Simulation summary

barium orthothiosilicate [Pnma] by r2SCAN+rVV10 → hole polaron level above the VBM 1.21 eV, self-trapping energy for holes 0.39 eV
barium bismuth oxide Ba8Bi4O17 [Cm] by r2SCAN → hole polaron level above the VBM 1.10 eV, self-trapping energy for holes 0.046 eV
TeSO4 [Cc] by r2SCAN+rVV10 → hole polaron level above the VBM 2.35 eV, self-trapping energy for holes 0.91 eV
orthorhombic strontium bismuth niobium oxide by r2SCAN → hole polaron level above the VBM 1.68 eV, self-trapping energy for holes 0.55 eV
thallium tin sulfide TlSnS3 [P-1] by r2SCAN+rVV10 → hole polaron level above the VBM 0.90 eV, self-trapping energy for holes 0.334 eV
Ra5Ga6O14 [Cmc21] by r2SCAN → hole polaron level above the VBM 1.75 eV, self-trapping energy for holes 0.74 eV, energy level above the VBM of a hole self-trapped on O 1.75 eV
M-yttrium orthotantalate by r2SCAN → hole polaron level above the VBM 1.55 eV, self-trapping energy for holes 0.461 eV
ZnH6C5O4 [P2/c] by r2SCAN+rVV10 → hole polaron level above the VBM 1.92 eV, self-trapping energy for holes 0.58 eV
Bi2O2(SO4) [C2/c] by r2SCAN → hole polaron level above the VBM 0.99 eV, self-trapping energy for holes 0.29 eV
Ti3SnO7 [P21] by r2SCAN → hole polaron level above the VBM 1.41 eV, self-trapping energy for holes 0.61 eV
CsSb3O8 [C2/c] by r2SCAN → hole polaron level above the VBM 2.36 eV, self-trapping energy for holes 1.00 eV, energy level above the VBM of a hole self-trapped on O 2.36 eV
β-germanium disulphide [P2_1/c] by r2SCAN+rVV10 → hole polaron level above the VBM 0.39 eV, self-trapping energy for holes 0.053 eV
Cd2Ta2O7 [Fd-3m] by r2SCAN → hole polaron level above the VBM 1.68 eV, self-trapping energy for holes 0.44 eV
H5BNCl [Cmc2_1] by r2SCAN+rVV10 → hole polaron level above the VBM 2.51 eV, self-trapping energy for holes 0.838 eV
α-bismuth sesquioxide by r2SCAN → hole polaron level above the VBM 1.00 eV, self-trapping energy for holes 0.26 eV
Ta12MoO33 [C2] by r2SCAN → hole polaron level above the VBM 2.06 eV, self-trapping energy for holes 0.76 eV
β-mercury tetraborate by r2SCAN → hole polaron level above the VBM 1.97 eV, self-trapping energy for holes 0.80 eV
HfZr3O8 [P-1] by r2SCAN → hole polaron level above the VBM 1.12 eV, self-trapping energy for holes 0.34 eV, energy level above the VBM of a hole self-trapped on O 1.12 eV
caesium hexafluorohafnate [P-3m1] by r2SCAN → hole polaron level above the VBM 4.73 eV, self-trapping energy for holes 1.896 eV
lanthanum gallium oxide La3GaO6 [Cmc2_1] by r2SCAN → hole polaron level above the VBM 1.91 eV, self-trapping energy for holes 0.662 eV
zinc-blende magnesium selenide [F-43m] by r2SCAN+rVV10 → hole polaron level above the VBM 0.68 eV, self-trapping energy for holes 0.11 eV
cesium magnesium chloride Cs3Mg2Cl7 [I4/mmm] by r2SCAN+rVV10 → hole polaron level above the VBM 2.46 eV, self-trapping energy for holes 0.79 eV, hole polaron migration barrier 0.296 eV
Bi3ScO6 [R-3] by r2SCAN → hole polaron level above the VBM 1.15 eV, self-trapping energy for holes 0.351 eV
Ba2Ca(BO3)2 [C2/m] by r2SCAN+rVV10 → hole polaron level above the VBM 1.87 eV, self-trapping energy for holes 0.638 eV